DFT results

Formula & Case & Theory & Remark & Core-level Ga 2p binding-energy shift (relative to its element's mean in the defect-free film) [eV] \\
\hline
am-InGaZnO$_{4}$ & Ga atom (with a share of the trapped electrons; neighbours O at 1.90, 1.91 and 1.95 Å; nearest metal In at 2.95 Å; 1.38 Å from the defect) at an O vacancy (charge 0; the missing O was bonded to 3 In and 1 Ga; nearest metals Ga at 1.4 Å, In at 1.9 Å, In at 2.2 Å, In at 2.6 Å and Ga at 3.4 Å) & LAK ΔSCF on r²SCAN geometries & not checked against measurements; a learned potential made the glass & -0.12 \\